DFT results

GaAl3PAs2Sb in Cm by DFT (PBE) => compression modulus 63 GPa
Al2In2Sb3As in Cmm2 by revPBE+D3(BJ) (remark: doubtful: it includes the strain energy of another functional's geometry) => mixing enthalpy with respect to P-43m In4Sb3As and P-43m Al4Sb3As 8.965 meV per atom
TiTaWMo in Cmm2, (010) surface, 9.1 Å film by DFT (PBE) => DOS near EF (about ±0.2 eV) 1.130 states/eV per atom
BiSb5Te9 in Cm by r²SCAN+D3(BJ) => unit-cell edge length a 20.83 Å, b-axis lattice constant 4.296 Å, cell length c 14.35 Å, mass density 6.575 g/cc, mean distance to the closest neighbouring atom 3.031 Å, conventional unit-cell parameter β 129.3 deg
CSi3 in P-4m2, P_Si defect (next to 2 C), 1 in 24 by PET-OMat-S (machine-learned potential) => substitutional energy 0.63 eV
MoHfCO in P3m1, Nb_Hf defect, 11.1% Nb by DFT-LDA => DOS near EF (about ±0.4 eV) 0.419 states/eV per atom
GdCl3(0001) surface in P63/m, 6.1 Å film by DFT (PBE) => highest spin magnetic moment among all atomic sites 6.769 μB
AlGa4P4As in Imm2 by PET-OMat-S (machine-learned potential) (remark: without LO-TO splitting) => highest phonon wavenumber at q = 0 (without LO–TO splitting) 426 cm-1
alpha-WSi2 by r2SCAN meta-GGA => DOS near EF (about ±0.4 eV) 0.098 states/eV per atom
ZnCd2MgS4 in Cm by DFT (PBEsol) (remark: without LO-TO splitting) => highest phonon wavenumber at q = 0 (without LO–TO splitting) 349 cm-1
PbBr2 in R-3m, sheet, 5 layers by HSE06 hybrid DFT => ionisation energy 7.51 eV
Mg3O2Se in P-3m1, F_O defect, 1 in 8 by DFT (PBE) => unit-cell edge length a 3.371 Å, cell length c 8.262 Å, average distance from the dopant site to its 6 nearest neighbors 2.419 Å, ΔV_atom/V_atom 4.036 %
antiperovskite Na3OCl, Se_Cl defect, 1 in 8 by DFT (PBE) => theoretical largest spacing between adjacent energy levels near the Fermi level 2.217 eV, theoretical highest occupied to lowest unoccupied eigenvalue gap 0.000 eV
MoWTe2S2, two-dimensional (2D) nanosheet by HSEsol => theoretical Eg 0.00 eV
O3-CoNaO2(11-20) surface in R-3m, 7.2 Å film by WC => E_vac − EF 3.08 eV
PbGe3O8 in Immm, Ga_Ge defect (site 2 of 2), 1 in 6 by WC => theoretical largest spacing between adjacent energy levels near the Fermi level 0.521 eV, theoretical highest occupied to lowest unoccupied eigenvalue gap 0.000 eV
MoWSeS3 in P3m1 by r²SCAN+rVV10 => theoretical Eg 0.73 eV
Zr2CN in C2/m, (010) surface, 4.9 Å film by DFT (PBE) => DOS near EF (about ±0.2 eV) 0.417 states/eV per atom
CoNiAl2O6 in R3 by DFT (PBEsol) => average volume per atom 8.6 A^3/atom
NiLiOS(11-20) surface in P3m1, 6.0 Å film by DFT (PBEsol) => DOS near EF (about ±0.2 eV) 0.547 states/eV per atom
2H delafossite GaCuO2(10-10) surface, 5.1 Å film by DFT-LDA => electron affinity (EA) 4.46 eV
AuCsSe in Cmcm, Vac_Se⁰ defect, 24-atom cell by HSE06@PBE => theoretical largest spacing between adjacent energy levels near the Fermi level 2.790 eV, theoretical highest occupied to lowest unoccupied eigenvalue gap 2.790 eV
Si3AsP2, sheet by DFT (PBEsol) => mean distance to the closest neighbouring atom 2.290 Å, thickness excluding van der Waals radii 4.832 Å, mean interatomic distance between phosphorus and its 3 nearest neighbouring atoms 2.282 Å, mean interatomic distance between arsenic and its 3 nearest neighbouring atoms 2.375 Å
zinc-blende BP in F-43m by LAK => theoretical largest spacing between adjacent energy levels near the Fermi level 1.749 eV, theoretical highest occupied to lowest unoccupied eigenvalue gap 1.749 eV [experiment: band gap = 2.0 eV (adamantine, 300 K)]
bunsenite (NiO), Vac_O⁰ defect, 32-atom cell by DFT-LDA (remark: doubtful) => DOS near EF (about ±0.4 eV) 1.158 states/eV per atom
ZnMgSe2 in R3m, Vac_Se⁰ defect (next to 3 Mg and 1 Zn), 28-atom cell, from the pure elements by AM05 (remark: doubtful: it includes the strain energy of another functional's geometry) => ΔEf 3.45 eV
AlIn4As5(11-20) surface in R3m, 8.5 Å film by PBEsol+D3(BJ) (remark: doubtful: it includes the strain energy of another functional's geometry) => specific surface energy 0.81 J m⁻²
Mo2AsP(100) surface in Pmn21, 4.9 Å film by r2SCAN meta-GGA => E_vac − EF 4.58 eV
Ge2SeTe(010) surface in Cm, 6.1 Å film by HSE06@PBE => theoretical Eg 1.19 eV
Ni4Pt2Fe(11-20) surface in R-3m, 5.3 Å film by DFT (PBE) => net spin moment 0.94 Bohr magnetons per atom
Ta3Mo2 in Fmmm, (010) surface, 6.9 Å film by EAM (force field) => specific surface energy 2.06 J m⁻²
Ni2Si in Pnma, (010) surface, 3.7 Å film by DFT (PBEsol) => E_vac − EF 4.91 eV [experiment: Ni2Si (Pnma): work function = 4.9 eV]